DFT results

We ran PET-OMat-S (machine-learned potential) on cubic aluminum gallium phosphide (AlGa3P4) (space group P-43m) and found that its mixing enthalpy with respect to F-43m AlP and F-43m GaP is 0.785 meV per atom.
When Al3GaP4 (space group P-43m) is calculated with hybrid DFT (HSE06) (remark: doubtful: it includes the strain energy of another functional's geometry), the mixing enthalpy with respect to F-43m AlP and F-43m GaP is 1.783 meV per atom.